Computed values

crystal & space group & theory & shortest Ca–Ag bond length [Å] & shortest Sr–Ag bond length [Å] \\
\hline
SrCaAg$_{2}$ & P4/mmm & r2SCAN meta-GGA & 3.16 & 3.42 \\